Pd1 Th1 (Pnma), (0 0 1) slab, 11.6 Å film
functional: r²SCAN
E<sub>surf</sub>: 1.45 J m-2

As1 I1 Ir1 (P3m1), two-dimensional structure, 1 layer
functional: PBE+D3(BJ)
average nearest-neighbor distance: 2.567 Å
thickness between the outermost atoms: 2.883 Å
lattice parameter a: 3.783 Å

ZnGeN2 (R3m), under -0.8% of biaxial strain in the (0001) plane (on the ordered crystal's own axes)
functional: mBJ
computed widest gap in the density of states around E<sub>F</sub>: 0.228 eV
computed ε(lowest unoccupied) − ε(highest occupied): 0.228 eV
measured: unstrained ZnGeN2 (Pna21): band gap = 3.4 eV (direct)

ordered YTa<sub>0.5</sub>Nb<sub>0.5</sub>O<sub>4</sub> (P2)
functional: PBEsol
mean atomic volume: 12.1 Å³/atom